With MS-PBEl, we obtain for SrRhIrGe2 (space group F222, no. 22) a calculated electronic band gap of 0.0 eV. Calculations on the (11-20) surface of Mg8LaSb6 (space group R-3) (8.1 Å film) with DFT-LDA yield a mean density of states in a window of roughly ±0.2 eV centred on E_F of 0.295 states/eV per atom. With LAK, we obtain for LiMgPtSb (space group F-43m) a mean density of states in a window of roughly ±0.4 eV centred on E_F of 0.106 states/eV per atom. With DFT (PBEsol), we obtain for Zn-site Sc (Sc_Zn) in gahnite (zinc aluminate) (on 1 of 8 sublattice sites) a calculated width of the largest electronic gap close to E_F of 3.981 eV and a calculated ε(lowest unoccupied) − ε(highest occupied) of 0.000 eV.